Computed values

With ωB97X-D3(BJ), we obtain for the reactant complex of the gas-phase protolysis Ir(MeCp)(cod) + HCOOH → Ir(HCOO)(cod) + MeCpH (singlet; MeCpH: 1-methylcyclopentadiene, cod: 1,5-cyclooctadiene) a ΔS(298 K, 1 bar) relative to separated reactants of -162.5 J/(mol K) and a Σq_Hirshfeld (atoms of reactant 1) of 0.05 e.
With ωB97X-D3(BJ) (ωB97X-V for some structures), we obtain for the complex formed between Ru(C6H6) and Si(OH)(NH2)3 prior to their gas-phase reaction to RuH(OSi(NH2)3)(C6H6) (triplet; second reactant: a molecular model of a silanol on nitride; surface modeled: silicon nitride) a ΔS(298 K, 1 bar) relative to separated reactants of -167.9 J/(mol K).
Calculations on the reactant complex of the gas-phase ligand exchange Rh(C2H4)2(acac) + AlH3 → RhH(C2H4)2 + AlH2(acac) (singlet; acac: acetylacetonate) with ωB97X-D3(BJ) yield a ΔS(298 K, 1 bar) relative to separated reactants of -152.5 J/(mol K), a r(Rh–Al) for the extra bond linking the two reactants of 3.20 Å, a MBO(Rh–Al) for the additional bond between reactants 1 and 2 of 0.18, a r(C–Al) for the extra bond linking the two reactants of 2.15 Å, a MBO(C–Al) for the additional bond between reactants 1 and 2 of 0.51 and a Σq_Hirshfeld (atoms of reactant 1) of 0.24 e.